amorphous SiO2 with 4.1 OH per nm², reaction [C2H3O2]* + Hf(OtBu)4 → OtBu* + [C2H3O2]Hf(OtBu)3 (Hf(OtBu)4 = tetrakis(tert-butoxo)hafnium) at a full inhibitor layer of acetic acid (bound by AcOH + OH* → C2H3O2* + H2O; 3.4 per nm²), less one molecule per cell,, 1.45 nm² cell, gas at 10 Pa | transition-state theory on rev-vdW-DF2//r2SCAN+rVV10 (remark: not checked against measurements; one patch of a glass that a learned potential made; the slab has a lower form; with estimated vibrations) | log10 of the rate constant from the adsorbed state in s⁻¹ at 250 °C: 2.8